Calculated properties

PBEsol predicts that a thin film exposing the (100) face of CaAu₂GaAl intermetallic (~8 Å thick, outermost Al replaced by Zn) has a work function of 3.8 eV.
r2SCAN gives the (101) surface of NbAu4 [I4/mmm] (11.4 Å film) a work function of 4.8 eV.
LDA gives the (110) surface of orthorhombic YZr₂Ga intermetallic [Cmcm] (12.5 Å thick film) a work function of 3.4 eV.
rev-vdW-DF2 predicts that the (100) surface of tetragonal SrPd₂InSi (strontium palladium indium silicide) [P4/nmm] (8.7 Å thick film) has a work function of 3.8 eV.
v2-sregTM predicts that the (110) surface of monoclinic Sn₅Te₆ (tin telluride) [C2/m] (12.4 Å thick film) has a work function of 4.7 eV.
r2SCAN predicts that a thin film exposing the (100) face of Mg₆AuGa intermetallic (~7 Å slab cut parallel to {110} of the tetragonal parent structure, with Li occupying the outermost Mg sites) has a work function of 3.3 eV.
WC predicts that the (100) surface of tetragonal Mg₃WRh₄ intermetallic [I4/mmm] (8.7 Å thick film) has a work function of 4.1 eV.
PBEsol predicts that the (100) surface of UBi2 [P4/nmm] (8.8 Å film) (remark: not the ground state) has a work function of 4.4 eV.
mBEEF gives the (101) surface of tetragonal Ir₃Si (iridium silicide) [I4/mcm] (4.4 Å thick film) a work function of 5.3 eV.
HSE06 predicts that the (010) surface of orthorhombic TiIr₅ intermetallic [Cmmm] (11.6 Å thick film) has a work function of 5.0 eV.
rev-vdW-DF2 predicts that a two-dimensional structure of monoclinic HfVS₂Te₂ [P2/m] (2-layer stack) has a work function of 5.3 eV.
HSE06 predicts that the (100) surface of tetragonal LaYSbO₂ [I4mm] (9.8 Å thick film) (remark: doubtful) has a work function of 2.7 eV.